Simulation summary

Ir(Zr) in baddeleyite (ZrO₂) (charge -2, spin 1/2, about C1 symmetry, nucleus: Zr with 7 O at 2.06 to 2.29 Å and 1 Ir at 2.83 Å, 2.83 Å from the atom with the most spin) was studied in DD-PBE0 on HSE06 geometries (remark: hardly checked against measurements for such a metal; this charge is never the stable one; the isotropic part is numerically unsure by about 3 MHz; the isotropic part lacks core polarization), where its isotropic ⁹¹Zr hyperfine coupling a equals 2.55 MHz.